Calculated properties

Q: What does BLYP give for In₄N₂PSb [Cm, #8] (remark: doubtful: it includes the strain energy of another functional's geometry)?
A: The E_f is 0.26 eV per atom.

Task: estimate the DFT (r2SCAN) result for ScMn2AlAs [I4mm] (spins ferromagnetic).
Answer: near-Fermi-level density of states (DOS, window half-width ≈ 0.4 eV) 0.573 states/eV per atom, DOS spin polarization near EF -23.03 % and max. atomic spin moment ms 2.645 Bohr magnetons

Task: estimate the MACE-MPA-0 (machine-learned potential) result for Cu3In2AlO6 [C2/m].
Answer: E_f -1.54 eV per atom

Q: What does SevenNet-0 (machine-learned potential) give for GaY2BN4 [Pm]?
A: The mean atomic volume is 12.2 Å3/atom.

Q: What does DFT (LDA) give for TlInSe₃ [R3m, #160]?
A: The mean atomic volume is 24.2 Å3/atom.

Q: What does DFT (r2SCAN) give for NiCd3 [Pm-3m] (on the lattice of PdCd3)?
A: The near-Fermi-level density of states (DOS, window half-width ≈ 0.2 eV) is 0.420 states/eV per atom, the average Fermi velocity is 9.009 10⁵ m/s and the max. atomic spin moment ms is 0.000 Bohr magnetons.

Q: What does DFT-PBE give for PdCo2RuGe2 [P-6m2] (at 20 GPa)?
A: The a-axis length is 4.106 angstrom, the length of lattice vector c is 5.038 angstrom, the theoretical density is 10.62 g/cm³, the mean nearest-neighbour distance is 2.403 angstrom, the shortest Co nearest-neighbour distance is 2.468 angstrom and the largest Co–ligand distance in the first coordination shell is 2.696 angstrom.

Q: What does DFT-PBEsol give for AgCu₇O₄ [P2/m, #10] (-0.75% biaxial strain parallel to (010))?
A: The ΔE vs. the undeformed cell is 0.331 meV/atom and the average of the two in-plane principal stresses (tension taken as positive) is -0.476 GPa.